PBE predicts that Ti replacing Nb (Ti_Nb) in HfNbCN [R3m] (1/7 substitution) has a density of states within about 0.4 eV of the Fermi level of 0.323 states/eV per atom.
r2SCAN predicts that hexagonal Laves phase TaFe2 has a density of states within about 0.4 eV of the Fermi level of 0.856 states/eV per atom, a spin polarisation near the Fermi level of 24.71 % and a largest spin moment on one atom of 2.489 μB.
PBEsol predicts that a neutral Ir-on-Ca antisite (Ir_Ca) in C15 CaIr2 [Fd-3m] (simulation box of 24 atoms) has a mean outward shift of the defect site's first shell of neighbours of -0.086 Å and a largest shift of a host atom of 0.200 Å.
PBE0@PBE predicts that Sb replacing Si (Sb_Si) in low cristobalite (SiO2) (with 12.5% antimony) has a calculated widest gap near the Fermi level of 3.252 eV, a calculated gap between filled and empty levels of 2.679 eV, a net spin moment of the cell of 1 μB and a largest spin moment on one atom of 0.197 μB. Experimentally, undoped SiO2 (quartz, P3121) has a band gap of 9.0 eV (approximate).